DFT-PBE gives a (11-20)-oriented surface of HgCdSeTe (No. 160) (t_film = 9.1 Å) an avg. NN distance r_NN of 2.694 Å, a distance between the top and bottom atomic planes of the slab of 7.666 Å and a shortest interatomic distance of 2.632 Å.

DFT-PBE gives a (001)-oriented surface of face-centered tetragonal indium metal (t_film = 13.9 Å) an avg. NN distance r_NN of 3.345 Å and a distance between the top and bottom atomic planes of the slab of 11.59 Å.

DFT-r2SCAN gives the (0001) surface of Cu3Sn (P63/mmc) (6.4 Å film) an avg. NN distance r_NN of 2.620 Å, a distance between the top and bottom atomic planes of the slab of 4.796 Å and a shortest interatomic distance of 2.573 Å.

DFT-PBE predicts that a (010)-oriented surface of TiPtSi2 (No. 26) (t_film = 6.6 Å) has an avg. NN distance r_NN of 2.463 Å, a distance between the top and bottom atomic planes of the slab of 5.161 Å and a shortest interatomic distance of 2.402 Å.

DFT-PBEsol predicts that a (001)-oriented surface of rutile-type tungsten(IV) oxide (t_film = 8.0 Å) has an avg. NN distance r_NN of 1.961 Å, a distance between the top and bottom atomic planes of the slab of 6.711 Å and a shortest interatomic distance of 1.921 Å.

DFT-PBEsol predicts that the (11-20) surface of BAlAsBi (R3m) (5.9 Å film) has an avg. NN distance r_NN of 2.145 Å, a distance between the top and bottom atomic planes of the slab of 4.469 Å and a shortest interatomic distance of 1.696 Å.

DFT-PBE predicts that a (11-20)-oriented surface of Ga2SbBi (No. 160) (t_film = 9.0 Å) has an avg. NN distance r_NN of 2.709 Å, a distance between the top and bottom atomic planes of the slab of 7.510 Å and a shortest interatomic distance of 2.681 Å.

DFT-PBE gives a (11-20)-oriented surface of HfNbN2 (No. 187) (t_film = 7.6 Å) an avg. NN distance r_NN of 2.128 Å, a distance between the top and bottom atomic planes of the slab of 6.089 Å and a shortest interatomic distance of 2.027 Å.